Calculated properties

r2SCAN+rVV10 gives CoIn$_{2}$Te$_{4}$ (P3m1, #156) a shear modulus of 12 GPa and a Young's modulus of 33 GPa.